Computed values

At the DFT-r2SCAN level, a (100) slab of ordered ZnSe0.875S0.125 (F-43m) (outermost layer a half-occupied layer of Zn, subsurface 4 Se, from the bulk band edges) shows an E_vac − E_CBM of 3.70 eV.
According to DFT-r2SCAN, a (010) slab of Ca2PO3N (Pnma) (outermost layer O, subsurface Ca2PON, from the bulk band edges) has an E_vac − E_CBM of 0.85 eV.
According to DFT-r2SCAN, a (311) slab of linnaeite (tricobalt tetrasulfide) (outermost layer 2 S (out of 3 S), subsurface S, from the bulk band edges) has an E_vac − E_CBM of 5.13 eV.
At the DFT-r2SCAN level, a (010) slab of europium(III) tungstate (Eu2W3O12) (C2/c) (outermost layer 4 O, subsurface 2 O, from the bulk band edges) shows an E_vac − E_CBM of 7.31 eV.
According to DFT-HSE06, a (001) slab of lanthanum dititanate (La2Ti2O7) (P2_1) (outermost layer O, subsurface O, La, O, O and La, from the bulk band edges) has an E_vac − E_CBM of 3.05 eV.
According to DFT-r2SCAN, a (11-1) slab of barium pyrovanadate (Ba2V2O7) (C2/m) (outermost layer 2 O, subsurface V, from the bulk band edges) has an E_vac − E_CBM of 3.38 eV.
According to DFT-r2SCAN, a (100) slab of Na2Mg2FeH8 (Pbam) (outermost layer 2 H, subsurface H, from the bulk band edges) has an E_vac − E_CBM of 1.98 eV.
At the DFT-r2SCAN level, the (010) surface of AgGaS2 (Pna21) (ending in S over AgGa, from the bulk band edges) shows an E_vac − E_CBM of 4.45 eV.
At the DFT-HSE06 level, the (21-30) surface of BaBAsO5 (P3121) (ending in O (out of BO2) over O (out of BO2), BaAsO (out of Ba2BAs2O), O, O, BaAs (out of BaAsO), BO (out of BO2), O, O, O, 2 O, BO2, BaBAsO (out of Ba2BAs2O), O, O, BaAs (out of BaAsO) and BO2, from the bulk band edges) shows an E_vac − E_CBM of 2.32 eV.
At the DFT-r2SCAN level, a (110) slab of Hf3O3N2 (Cmcm) (outermost layer 2 N, subsurface O, from the bulk band edges) shows an E_vac − E_CBM of 2.10 eV.
According to DFT-r2SCAN, the (20-1) surface of MnV2Se4 (C2/m) (ending in Se over VSe, from the bulk band edges) has an E_vac − E_CBM of 4.83 eV.
At the DFT-HSE06 level, a (010) slab of CuAu2F8 (P2_1/c) (outermost layer F, subsurface Au, from the bulk band edges) shows an E_vac − E_CBM of 7.23 eV.
At the DFT-HSE06 level, a (100) slab of lithium dihydrogen arsenate (LiH2AsO4) (Pna2_1) (outermost layer H (out of LiH2), subsurface O, O, As, 2 O, LiH2, LiH (out of LiH2) and O, from the bulk band edges) shows an E_vac − E_CBM of 2.49 eV.
At the r2SCAN+rVV10 level, a (100) slab of C8H9CoNO6 (P-1) (outermost layer H (out of CH), subsurface O, H, H, O, H, HN, O, CoH, C (out of CH) and HO, from the bulk band edges) shows an E_vac − E_CBM of 2.87 eV.
According to DFT-HSE06, a (100) slab of barium hydroxide iodide (Ba(OH)I) (Pnma) (outermost layer I, subsurface O, from the bulk band edges) has an E_vac − E_CBM of 2.01 eV.
According to DFT-HSE06, a (110) slab of alpha-manganese tetrafluoride (outermost layer 2 F, subsurface a half-occupied layer of F, a half-occupied layer of F and 2 Mn, from the bulk band edges) has an E_vac − E_CBM of 8.51 eV.
According to r2SCAN+rVV10, a (100) slab of Cd2ZnSe2S (Cmc2_1) (outermost layer CdSe, subsurface ZnS, from the bulk band edges) has an E_vac − E_CBM of 4.56 eV.
At the DFT-HSE06 level, a (101) slab of Ba2CoO4 (Pnma) (outermost layer 2 O, subsurface Ba, from the bulk band edges) shows an E_vac − E_CBM of 2.39 eV.
According to r2SCAN+U, a (110) slab of cubic perovskite rubidium nickel fluoride (outermost layer a half-occupied layer of F, subsurface RbNiF, from the bulk band edges) has an E_vac − E_CBM of 3.27 eV.
According to DFT-HSE06, the (110) surface of MgHg2CdS4 (I-42m) (ending in MgCdS2 over Hg2S2, from the bulk band edges) has an E_vac − E_CBM of 4.62 eV.
At the DFT-r2SCAN level, a (101) slab of ordered In0.5Al0.5N (I-42d) (outermost layer a half-occupied layer of N, subsurface In, from the bulk band edges) shows an E_vac − E_CBM of 3.05 eV.
According to DFT-HSE06, a (10-14) slab of VSiF6 (R-3) (outermost layer F, subsurface F and VSiF2, from the bulk band edges) has an E_vac − E_CBM of 1.61 eV.
According to DFT-HSE06, a (001) slab of copper cadmium germanium sulfide (Cu2CdGeS4) (I-42m) (outermost layer a half-occupied layer of Cu, subsurface 2 S, from the bulk band edges) has an E_vac − E_CBM of 3.90 eV.
According to DFT-HSE06, the (100) surface of Sr6SnO8 (Fm-3m) (ending in Sr2SnO4 over O, from the bulk band edges) has an E_vac − E_CBM of 1.28 eV.